Computed values

SevenNet-0 (machine-learned potential) run on Cd₂AsBr in #156, constrained to the Cd₂AsCl lattice finished: minimum optical phonon frequency ω_min at the Γ point (imaginary modes negative) = 31.36 cm^-1
PBE run on Ba2SrTi3O9 in Pm finished: V/N = 13.1 A^3/atom
HSE06@PBE run on HfZrO4 in P21, +2.4% biaxial strain in the (001) plane, other dimensions held finished: calculated direct band gap = 6.151 eV
PBE run on beta-molybdenum digermanide finished: minimum optical phonon frequency ω_min at the Γ point (imaginary modes negative) = 184.2 cm^-1